Q: What does r2SCAN+rVV10 give for Ba₂ZnHfSe₅ [Cmc2₁]?
A: The ΔE(VB1–VB2) is 0.01 eV.

Task: estimate the r2SCAN+rVV10 result for CuGa6Sb7Te8Cl24 [P-1].
Answer: electron density-of-states effective mass 3.1 m_0, effective density of states in the conduction band at 300 K 1.4e+20 cm⁻³, energy of the next conduction band above the lowest one 0.09 eV, hole eff. mass 26 m_0, m*_DOS,h 8.4 m_0 and VB effective density of states at 300 K 6.2e+20 cm⁻³

Q: What does r2SCAN give for TiPdSi [Pnma]?
A: The real part of the dielectric constant at a wavelength of 633 nm is 0.14 and the dielectric loss factor ε″ at 633 nm wavelength is 22.

Task: estimate the r2SCAN+rVV10 result for InSnTe [R-3m].
Answer: elastic shear modulus 14.9 GPa, E 37.9 GPa, Poisson's ratio σ 0.27, density ρ 5.58 g/cm³, bulk modulus 26.4 GPa and universal elastic anisotropy (A_U) 0.61